Computed values

- N on Si's site near the interface of nitrided SiO2 on Si(001), in the silicon, 2.6 Å away from interface 1: DFT-r2SCAN (remark: one site in one model; shallow levels aren't counted; includes a wider rearrangement of the stack) charge state of lowest formation energy with EF at the silicon valence band edge 0.00 e, defect charge state with the Fermi level at the Si conduction band edge -1 e
- tungsten on the silicon site near the Si4O5N2/silicon(001) interface, 1.4 Å deep in the a-Si4O5N2 layer measured from interface 2, bonded to 1 N and 3 O: DFT-HSE06 (remark: one site in one model; shallow levels aren't counted; includes a wider rearrangement of the stack; its rebonding leaves an atom further out short of a bond) charge state of lowest formation energy with EF at the silicon valence band edge 1 e, defect charge state with the Fermi level at the Si conduction band edge -1 e
- Si vacancy containing added H near the interface of HfSiO4 with the (001) face of Si, 3.1 Å into the silicon from its upper (001) interface with HfSiO4 (interface 1): DFT-HSE06 (remark: one site in one model; shallow levels aren't counted; includes a wider rearrangement of the stack; its depth differs with its charge) charge state of lowest formation energy with EF at the silicon valence band edge 1 e, defect charge state with the Fermi level at the Si conduction band edge -1 e